First-principles data

AgLaCdF6 [P-6] was studied in HLE16 (remark: doubtful), where its hole mass (harmonic mean over directions) equals 7.327 m_e.

Within PBEsol, a gold substitutional on manganese (Au_Mn) in L10 manganese aluminum (1 in 16) is found to have a substitution energy of -0.04 eV.